First-principles data

Within rev-vdW-DF2 on r2SCAN+rVV10 geometries, the reaction Si-O + H2O → Si-OH + H-O of one molecule with one Si-O bond in glassy HfSiO4 (at one 1.65 Å bond between the attacked Si (bonded to 4 O) and the leaving O (bonded to 1 Si and 2 Hf, at 102° and 127° to the bond), selected for its low transition state) (remark: barely checked against measurements; a learned potential made the glass; other bonds change too; probably about 0.2 eV too low, to judge by coupled cluster on molecules; the search is unsure in glasses with a metal; the highest of 2 saddles; includes the molecule's move from another atom, where it may react more easily; the attacked bond doesn't fully break; a higher saddle may lie on the way) is found to have a transition-state energy above the molecule's lowest state beside the bond of 0.38 eV.

Within r2SCAN, an O atom (bonded to 1 In and 3 Ga; 2.84 Å from the defect) at an O vacancy (charge 0; the missing O was bonded to 3 Ga; nearest metals Ga at 1.6 Å, Ga at 1.7 Å, Ga at 2.4 Å, Ga at 2.8 Å and Ga at 3.2 Å) in amorphous oxide with a metal composition of In:Ga:Zn = 1:4:1 (remark: such values missed their lab check; a learned potential made the glass) is found to have a ¹⁷O quadrupolar coupling constant C_Q of -1.11 MHz and an EFG asymmetry parameter η of 0.42.